Calculated properties

InGaZnO4 (amorphous, quench rate = 3 K/ps), Zn atom (bonded to 3 O; to 4 O without the defect; 1.93 Å from the defect) at an O vacancy (charge 0; the missing O was bonded to 1 Ga and 2 Zn; nearest metals Zn at 1.5 Å, Ga at 1.7 Å, Zn at 1.9 Å, Zn at 3.2 Å and Zn at 3.5 Å) | LAK on r²SCAN geometries (remark: such values missed their lab check; a learned potential made the glass) | ⁶⁷Zn NMR quadrupolar coupling parameter C_Q -38.9 MHz